Simulation summary

r²SCAN gives a (001)-oriented surface of Hg₃Mo₂O₉ (mercury molybdenum oxide) (P2₁/m) (remark: from the mean of two unlike faces) an electron affinity χ from a semilocal functional of 3.88 eV and an IE (semilocal DFT) of 6.43 eV.